Simulation summary

Ga3PdSc3Ge2 [P-62m, hexagonal]; SevenNet-0 (machine-learned potential); min. optical phonon freq. at Γ (imag. as negative) 77.54 cm^-1
BaGeF6 [Fm-3m]; DFT (LDA); ν_VRH 0.369
ZnLi2Br4 [I-4, tetragonal]; LAK (remark: doubtful); orientationally averaged effective hole mass (harmonic average) 1.214 m0
B2SiGe3P2 [C2, monoclinic]; DFT (r2SCAN); electron effective mass m* 0.32 m0
Ge7C9 [P3m1, trigonal]; DFT (PBEsol); G_Hill 134.9 GPa; polycrystalline Young's modulus (Hill) 324.8 GPa; single-crystal elastic constant C11 378.7 GPa; single-crystal elastic constant C12 124.2 GPa; single-crystal elastic constant C13 32.93 GPa; single-crystal elastic constant C33 509.6 GPa
Li2Na4PSb [Amm2, orthorhombic]; HSE12s; electron effective mass m* 0.15 m0
Cd2Sn2AsP3 [C2]; mTASK; orientationally averaged effective hole mass (harmonic average) 0.193 m0
GaZnMg6 [Pm-3, cubic]; PET-OMAD-S (machine-learned potential); K0 40 GPa